DFT results

Within mBEEF, Mg2Ga [Pnma] (remark: doubtful: it includes the strain energy of another functional's geometry) is found to have an energy relative to the P6̄2c phase of 1.55 meV/atom.